Boltzmann equation in PET-OMat, on a structure that the potential relaxed and DFT didn't predicts that Ni2GeO4 in Fd-3m (temperature: 300) (remark: without scattering by spins) has a κ$_{ph}$,b (300 K, MLIP + BTE) of 28.94 W/(m K) and a lattice thermal conductivity along [001] at 300 K obtained by solving the BTE with MLIP force constants of 28.94 W/(m K).
Boltzmann equation in PET-OMat, on a structure that the potential relaxed and DFT didn't predicts that PbMn2O6 in P-31m (temperature: 300) (remark: without scattering by spins) has a κ$_{ph}$,b (300 K, MLIP + BTE) of 13.46 W/(m K) and a lattice thermal conductivity along [001] at 300 K obtained by solving the BTE with MLIP force constants of 12.21 W/(m K).